First-principles data

## pristine monoclinic HfO2(-111), surface Hf atom (bonded to 6 O, and to F of the adsorbate; 1.3 Å below the adsorbate-free surface's top heavy atom; one of 2 alike) beside reacted SiF4 (split into F3Si (on Hf and O) and F (on Hf)), adsorbed at a surface density of 0.76 × 10¹⁴ per cm²
HSE06 ΔSCF on r2SCAN+rVV10 geometries results
remark: its lab check passed, but had no case like this; other products may be lower; less sure for a transition metal in a compound
Hf 4f7/2 relative binding energy (substrate line set to zero): 0.11 eV